Calculated properties

At the r²SCAN ΔSCF on r²SCAN+rVV10 geometries level, a Ru atom (in O2Ru; bonded to 2 O, and to 3 Si of the surface) of reacted RuO4 (split into ORu (on Si) and 3 × O (on Si)) on Si(100)-(2×1) with one NH2 and one H coadsorbed on each dimer in a non-alternating arrangement along the row (at a coverage of 0.85/nm²) (remark: not checked against measurements; other products may be lower; less sure, as electrons probably drifted into a level that the hole pulls down; less sure for a transition metal in a compound) shows a core-level Ru 3d5/2 binding-energy shift (relative to Ru bonded to 4 O in gaseous RuO4) of -11.97 eV and a final-state (screening) part of the Ru 3d5/2 shift (relative to Ru bonded to 4 O in gaseous RuO4) of -3.70 eV.